According to r2SCAN+rVV10, Tl3HfSb3Se8 (R-3m) has a formation energy from the elements of -0.61 eV/atom.
At the r²SCAN level, Cu8GaGe2 (Immm) shows a formation energy from the elements of 0.02 eV/atom.
According to r²SCAN, Mg2Ag2Zn3 (C2/m) has a formation energy from the elements of -0.10 eV/atom.
According to r2SCAN+U, Rb5Fe3O6 (I-42d) has a formation energy from the elements of -1.56 eV/atom.
At the r2SCAN+rVV10 level, BaAg2SnTe3S (P1) shows a formation energy from the elements of -0.69 eV/atom.
According to r2SCAN+rVV10, ZrBi2 (C2/m) has a formation energy from the elements of -0.35 eV/atom.
At the r²SCAN level, CoNi2Pt (Cm) shows a formation energy from the elements of -0.05 eV/atom.
According to r²SCAN, HfWCr4 (F-43m) has a formation energy from the elements of 0.17 eV/atom.